[r2SCAN+rVV10] SnFe3Ge2 (P6/mmm, #191): energy of formation = 0.03 eV per atom
[rev-vdW-DF2] GaBP2 (R3m, #160): energy of formation = -0.17 eV per atom
[hybrid DFT (HSE06)] SrPtSn (P4/nmm, #129): energy of formation = -0.80 eV per atom
[DFT (LDA)] ordered Mg2Ta0.5Nb0.5N3 (Cm, #8) (remark: doubtful: it includes the strain energy of another functional's geometry): energy of formation = -1.31 eV per atom
[MS-B86bl] ordered In0.25Ga0.75Sb (Amm2, #38) (remark: doubtful: it includes the strain energy of another functional's geometry): energy of formation = -0.11 eV per atom
[PET-OMat-S (machine-learned potential)] CoAl4 (R-3m, #166): energy of formation = -0.12 eV per atom [experimental value: CoAl4 (γ): formation enthalpy -161 kJ/mol, or -0.334 eV/atom]
[DFT (LDA)] Mg2In (Immm, #71) (remark: doubtful: it includes the strain energy of another functional's geometry): energy of formation = -0.09 eV per atom
[DFT (r2SCAN)] ordered Cs0.5Rb0.5PbCl3 (Pmn2_1, #31): energy of formation = -1.77 eV per atom
[r2SCAN+D4] ordered In0.25Al0.25Ga0.5As (Amm2, #38): energy of formation = -0.45 eV per atom
[optB88-vdW] Pb3SnSe4 (Cmmm): energy of formation = -0.63 eV per atom
[MACE-MPA-0 (machine-learned potential)] Y2Ru2Zn (Immm, #71): energy of formation = -0.36 eV per atom
[PET-MAD-S 1.6 (machine-learned potential)] Y2Rh4AlGa3 (Amm2): energy of formation = -0.92 eV per atom